When Ti2N2S [P63/mmc, hexagonal] is calculated with r2SCAN, the mean Bader atomic volume of titanium is 7.9 Å3, the mean Bader atomic volume of nitrogen is 11.8 Å3 and the mean Bader atomic volume of sulfur is 20.8 Å3.
We ran r2SCAN on ZrMo [Imma, orthorhombic] and found that its mean Bader atomic volume of zirconium is 15.7 Å3 and its mean Bader atomic volume of molybdenum is 22.0 Å3.
We ran r2SCAN on chalcopyrite zinc tin nitride and found that its mean Bader atomic volume of zinc is 11.1 Å3, its mean Bader atomic volume of tin is 13.9 Å3 and its mean Bader atomic volume of nitrogen is 14.4 Å3.
When FeTi3Sb2(PO4)6 [R3, rhombohedral] is calculated with r2SCAN+U, the mean Bader atomic volume of iron is 9.9 Å3, the mean Bader atomic volume of titanium is 7.8 Å3, the mean Bader atomic volume of antimony is 22.4 Å3, the mean Bader atomic volume of phosphorus is 2.8 Å3 and the mean Bader atomic volume of oxygen is 16.0 Å3.
When ZrRuPt2 [P4/mmm] is calculated with r2SCAN, the mean Bader atomic volume of zirconium is 11.5 Å3, the mean Bader atomic volume of ruthenium is 15.7 Å3 and the mean Bader atomic volume of platinum is 18.0 Å3.
We ran r2SCAN on Y2Pd6Ge [P-3m1, trigonal] and found that its mean Bader atomic volume of yttrium is 14.7 Å3, its mean Bader atomic volume of palladium is 19.4 Å3 and its mean Bader atomic volume of germanium is 14.1 Å3.
When Zr2Zn3 [Cmcm] is calculated with r2SCAN, the mean Bader atomic volume of zirconium is 16.8 Å3 and the mean Bader atomic volume of zinc is 18.4 Å3.
When KNaCmTaO5 [P4/nmm] is calculated with r2SCAN, the mean Bader atomic volume of potassium is 20.0 Å3, the mean Bader atomic volume of sodium is 8.1 Å3, the ⟨V_Bader⟩(Cm) is 16.9 Å3, the mean Bader atomic volume of tantalum is 10.5 Å3 and the mean Bader atomic volume of oxygen is 15.9 Å3.
When Zr4MoAl3 [P4/mmm, tetragonal] is calculated with r2SCAN, the mean Bader atomic volume of zirconium is 16.9 Å3, the mean Bader atomic volume of molybdenum is 23.4 Å3 and the mean Bader atomic volume of aluminum is 20.7 Å3.
We ran r2SCAN on RbCuNb3Cl9 [P-1, triclinic] and found that its mean Bader atomic volume of rubidium is 27.8 Å3, its mean Bader atomic volume of copper is 14.8 Å3, its mean Bader atomic volume of niobium is 13.9 Å3 and its mean Bader atomic volume of chlorine is 26.9 Å3.
When Au5AlSn4 [P-1, triclinic] is calculated with r2SCAN, the mean Bader atomic volume of gold is 25.1 Å3, the mean Bader atomic volume of aluminum is 8.3 Å3 and the mean Bader atomic volume of tin is 20.5 Å3.
We ran r2SCAN on Ca2MnIr4Si3 [P-4m2, tetragonal] and found that its mean Bader atomic volume of calcium is 12.5 Å3, its mean Bader atomic volume of manganese is 11.6 Å3, its mean Bader atomic volume of iridium is 24.6 Å3 and its mean Bader atomic volume of silicon is 11.5 Å3.
When wittichenite BiCu3S3 is calculated with r2SCAN, the mean Bader atomic volume of bismuth is 24.6 Å3, the mean Bader atomic volume of copper is 13.8 Å3 and the mean Bader atomic volume of sulfur is 22.9 Å3.
When KBe2B3O7 [C2/c, monoclinic] is calculated with r2SCAN, the mean Bader atomic volume of potassium is 19.0 Å3, the mean Bader atomic volume of beryllium is 1.4 Å3, the mean Bader atomic volume of boron is 1.5 Å3 and the mean Bader atomic volume of oxygen is 15.9 Å3.
When LiPbNpCl6 [P-31c, trigonal] is calculated with r2SCAN+U, the mean Bader atomic volume of lithium is 3.8 Å3, the mean Bader atomic volume of lead is 24.8 Å3, the mean Bader atomic volume of neptunium is 21.2 Å3 and the mean Bader atomic volume of chlorine is 33.7 Å3.
We ran r2SCAN on Ca8Mg2Cu [C2/m, monoclinic] and found that its mean Bader atomic volume of calcium is 21.4 Å3, its mean Bader atomic volume of magnesium is 73.1 Å3 and its mean Bader atomic volume of copper is 64.4 Å3.